Calculated properties

ordered AlAs0.75Sb0.25 [Pmm2, no. 25], tellurium substituting for antimony (TeSb), 1 in 4
functional: SevenNet-0 (machine-learned potential)
substitutional energy: -0.26 eV

Cd2SSe [R3m], Sb substituting for Se, 1 in 7
functional: PBE+D3
remark: doubtful: it includes the strain energy of another functional's geometry
substitutional energy: 2.44 eV

WO3 [Pm-3m], N substituting for O, 1 in 24
functional: PBE
remark: doubtful: it includes the strain energy of another functional's geometry
substitutional energy: 4.69 eV

beta-MoSi2, antimony substituting for silicon (SbSi), 1 in 18
functional: TPSS
remark: doubtful: it includes the strain energy of another functional's geometry
substitutional energy: 3.02 eV

ordered Hf0.5Zr0.5C [R-3m, no. 166], phosphorus substituting for carbon (PC), 1 in 14
functional: SevenNet-0 (machine-learned potential)
substitutional energy: -0.01 eV

β-Si3N4 [P63/m, no. 176], sulfur substituting for nitrogen (SN) (site 2 of 2), 1 in 16
functional: PBE
remark: doubtful: it includes the strain energy of another functional's geometry
substitutional energy: 4.87 eV

Zr2InC MAX phase [P63/mmc], Ge substituting for In, 1 in 8
functional: SevenNet-0 (machine-learned potential)
substitutional energy: -0.15 eV

ordered In0.5Ga0.5AlO3 [R3, no. 146], tin substituting for aluminum (SnAl) (site 2 of 2), 1 in 8
functional: vdW-DF-C09
remark: doubtful: it includes the strain energy of another functional's geometry
substitutional energy: 5.42 eV